First-principles data

crystal	symmetry	method	result
In<sub>2</sub>Se<sub>3</sub>	Cc	r2SCAN+rVV10	distance to the next valence band 0.12 eV
Tl3Hg2ZnF9	P-3m1	DFT (r2SCAN)	electrons per atom (filled shells, Zn 3d) 9.9; band centre from the valence band top (filled shells, Zn 3d) -3.47 eV; electrons per atom (filled shells, F 2p) 5.7; band centre from the valence band top (filled shells, F 2p) -2.91 eV
Ca<sub>5</sub>Au<sub>5</sub>Zn<sub>2</sub>	C2/m	DFT (r2SCAN)	field gradient Vzz (Zn) 7.49 ×10²¹ V/m²; field gradient's asymmetry (Zn) 0.01; quadrupole coupling size (Zn) 22.1 MHz; highest NQR line (Zn) 6.63 MHz
trigonal Mn<sub>3</sub>B<sub>7</sub>O<sub>13</sub>F boracite	-	r2SCAN+U	energy above hull 0.0 meV/atom; density 3.38 g/cm³
SrSn<sub>2</sub>As<sub>2</sub>	R-3m	r2SCAN+rVV10	mean Bader charge (Sr) 1.41 e; mean Bader charge (Sn) 0.53 e; mean Bader charge (As) -1.23 e
Ca<sub>3</sub>Pd<sub>7</sub>P<sub>4</sub>	C2/m	DFT (r2SCAN)	unscreened plasma energy of free electrons 2.76 eV; least unscreened plasma energy over polarisations 2.07 eV; lowest plasmon 15.24 eV; sunlight absorbed by an opaque piece 49 %; daylight through a 10 nm film 34 %; width of hyperbolic range 0.00 eV
K<sub>2</sub>AgMgBr<sub>5</sub>	Cmc2<sub>1</sub>	r2SCAN+rVV10	field gradient Vzz (Ag) 4.87 ×10²¹ V/m²; field gradient's asymmetry (Ag) 0.68; field gradient Vzz (Mg) -0.25 ×10²¹ V/m²; field gradient's asymmetry (Mg) 0.27; quadrupole coupling size (Mg) 1.22 MHz; highest NQR line (Mg) 0.362 MHz
PON	Cc	DFT (r2SCAN)	energy above hull 24 meV/atom; cohesive energy 4.93 eV/atom; density 2.92 g/cm³
Au2SnBi	R3m	r2SCAN+rVV10	electrons per atom (filled shells, Au 5d) 9.6; band centre from the Fermi level (filled shells, Au 5d) -4.88 eV; electrons per atom (filled shells, Sn 5s) 1.7; band centre from the Fermi level (filled shells, Sn 5s) -7.12 eV; electrons per atom (filled shells, Sn 5p) 2.6; band centre from the Fermi level (filled shells, Sn 5p) -3.73 eV
Ba2IrGa6	P-3m1	DFT (r2SCAN)	resistivity times mean free path along worst axis 26.5 ×10⁻¹⁶ Ω m²
MgNi<sub>6</sub>Zn<sub>5</sub>	Immm	DFT (r2SCAN)	field gradient Vzz (Mg) -0.32 ×10²¹ V/m²; field gradient's asymmetry (Mg) 0.18; quadrupole coupling size (Mg) 1.54 MHz; highest NQR line (Mg) 0.458 MHz
CsUCl<sub>4</sub>	C2/c	r2SCAN+U	volume 35.3 Å³ per atom
LaAuSbS	R-3m	r2SCAN+rVV10	unscreened plasma energy of free electrons 2.43 eV; least unscreened plasma energy over polarisations 0.72 eV; lowest plasmon 11.38 eV; sunlight absorbed by an opaque piece 59 %; daylight through a 10 nm film 38 %; width of hyperbolic range 0.18 eV
LaInS<sub>2</sub>	P6<sub>3</sub>/mmc	r2SCAN+rVV10	hole mass (in the ab plane) 0.58 m_e; hole mass (along c) 0.28 m_e
Pd<sub>2</sub>AgSb	Fm-3m	DFT (r2SCAN)	mean Bader charge (Pd) -0.26 e; mean Bader charge (Ag) 0.11 e; mean Bader charge (Sb) 0.42 e
GdIr<sub>2</sub>B<sub>2</sub>	Fddd	DFT (r2SCAN)	net magnetic moment 1.47 μB per atom
Hf<sub>4</sub>Mn<sub>3</sub>Ru	P4/mmm	DFT (r2SCAN)	mean interband ε2 from 800 to 2500 nm 33
Ba4RhIn	C2/c	DFT (r2SCAN)	electrons per atom (filled shells, In 5p) 3.4; band centre from the Fermi level (filled shells, In 5p) -0.78 eV
Cu<sub>2</sub>ZnSi	R-3m	DFT (r2SCAN)	states at the Fermi level per eV per atom of its element (Cu 3d) 0.079; states at the Fermi level per eV per atom of its element (Zn 3d) 0.006; states at the Fermi level per eV per atom of its element (Si 3p) 0.23
CaTi<sub>2</sub>Rh<sub>3</sub>	P4/mmm	DFT (r2SCAN)	colour CIELAB (L*) 73; colour CIELAB (a*) 2; colour CIELAB (b*) -3; colour CIELAB (C*) 4
LaMn<sub>4</sub>Sn<sub>6</sub>	I-42m	DFT (r2SCAN)	states at Fermi level with spin-orbit coupling 0.66 per eV per atom
BaY<sub>3</sub>Ir	P2<sub>1</sub>/m	DFT (r2SCAN)	electrons per atom (filled shells, Ba 5p) 5.9; band centre from the Fermi level (filled shells, Ba 5p) -14.15 eV; electrons per atom (filled shells, Y 4d) 2.0; band centre from the Fermi level (filled shells, Y 4d) -1.60 eV; electrons per atom (filled shells, Ir 5d) 8.1; band centre from the Fermi level (filled shells, Ir 5d) -2.76 eV
TaRh<sub>2</sub>Au	P4/mmm	DFT (r2SCAN)	mean Bader basin volume (Ta) 12.6 Å³; mean Bader basin volume (Rh) 15.6 Å³; mean Bader basin volume (Au) 17.3 Å³
La<sub>2</sub>CoSi<sub>3</sub>	P6/mmm	DFT (r2SCAN)	electrons per atom (filled shells, Si 3p) 2.9; band centre from the Fermi level (filled shells, Si 3p) -3.01 eV
RbLaZnS<sub>3</sub>	Cmcm	r2SCAN + spin-orbit coupling	valence spin splitting 0.00 meV; valence spin splitting coefficient α 0.00 eV Å; conduction spin splitting 0.00 meV; conduction spin splitting coefficient α 0.00 eV Å
full-Heusler Fe<sub>2</sub>TiGe	Fm-3m	hybrid DFT (HSE06)	calculated band gap 1.77 eV
TaV<sub>2</sub>Mo<sub>8</sub>	C2/m	DFT (r2SCAN)	permittivity at 633 nm (ε1) -1.7; permittivity at 633 nm (ε2) 28
Ac<sub>2</sub>O<sub>2</sub>Te	I4/mmm	DFT (r2SCAN)	mean Bader basin volume (Ac) 23.9 Å³; mean Bader basin volume (O) 14.8 Å³; mean Bader basin volume (Te) 46.2 Å³
Sr<sub>2</sub>FeHfO<sub>6</sub>	Fm-3m	r2SCAN+U	absorption of a small sphere in water (400 to 700 nm) 4.3 μm²/μm³; absorption of a small sphere in water (700 to 1350 nm) 26 μm²/μm³
Nb<sub>6</sub>VW<sub>5</sub>	Immm	DFT (r2SCAN)	volume 16.7 Å³ per atom
NbNi<sub>2</sub>Se<sub>3</sub>	P2<sub>1</sub>/m	r2SCAN+rVV10	reflectance (450 nm) 42 %; reflectance (550 nm) 39 %; reflectance (633 nm) 39 %; reflectance (650 nm) 39 %
RhGe<sub>13</sub>Si<sub>17</sub>P	Pm	DFT (r2SCAN)	volume 20.9 Å³ per atom